Compound  Case  Theory  Remark  C1̄3 Fermi contact hyperfine constant A_iso of the most spin-polarized atom, charge state 0 [MHz]
Si vacancy with 3 N in place of 3 C beside it near the interface of SiO2 on the polar faces of 4H-SiC  depth 3.2 Å in the 4H-SiC, SiO₂ on Si-face (0001), interface 1  HSE  one site in one model; this method missed its lab check  77.8